Simulation summary

PET-OMat-S (machine-learned potential) run on VFeP in P63/mmc (remark: without LO-TO splitting) finished: ω_max(Γ) = 376 cm^-1
DFT (r2SCAN) run on AuNi2Pt3 in P4/mmm, No. 123, at 5 GPa (remark: doubtful; without LO-TO splitting) finished: ω_max(Γ) = 253 cm^-1
DFT-PBEsol run on SnHg2CdTe4 in I-4, No. 82 (remark: without LO-TO splitting) finished: ω_max(Γ) = 136 cm^-1
DFT (r2SCAN) run on Hg2Mg4Te3S3 in P1, No. 1 (remark: without LO-TO splitting) finished: ω_max(Γ) = 354 cm^-1
SevenNet-l3i5 (machine-learned potential) run on Al2ZnPtLa in I4mm, No. 107 (remark: without LO-TO splitting) finished: ω_max(Γ) = 280 cm^-1
r2SCAN+D3(BJ) run on Zr3S5Se in Cm (remark: without LO-TO splitting) finished: ω_max(Γ) = 333 cm^-1
hybrid DFT (HSE06) run on ditungsten nitride in P63/mmc, No. 194, -0.8% (0001) biaxial strain (remark: without LO-TO splitting) finished: ω_max(Γ) = 610 cm^-1
DFT-PBEsol run on Ni5Ta in Cmmm, No. 65, -0.75% (001) biaxial strain (remark: without LO-TO splitting) finished: ω_max(Γ) = 283 cm^-1
DFT-PBEsol run on InAl2PAs2 in Immm (remark: without LO-TO splitting) finished: ω_max(Γ) = 282 cm^-1
DFT (r2SCAN) run on Sn2AlCuO6 in R3, No. 146, at 16 GPa (remark: without LO-TO splitting) finished: ω_max(Γ) = 755 cm^-1
DFT (r2SCAN) run on AlIn6P6Sb in R3m, No. 160 (remark: without LO-TO splitting) finished: ω_max(Γ) = 434 cm^-1
DFT (r2SCAN) run on Al2In2NP3 in Amm2, No. 38, -1.5% (001) biaxial strain (remark: without LO-TO splitting) finished: ω_max(Γ) = 594 cm^-1